Computed values

4H-SiC (P63mc), B on Si's site next to vanadium (V, which isn't a vacancy) on Si's site, 4H polytype, charge -1, spin 1/2, on the hexagonal site of Si and the quasi-cubic site of Si, about C1 symmetry, nucleus: V with 4 C at 1.95 to 2.02 Å, part of the defect and with the most spin | HSE06 hybrid DFT (remark: transition-metal guests' couplings missed their lab check; the orbital term is left out, and may be large) | Fermi contact contribution to the ⁵¹V hyperfine coupling: -63.3 MHz | vanadium-51 axial hyperfine parameter b (with A∥ = a + 2b): -82.8 MHz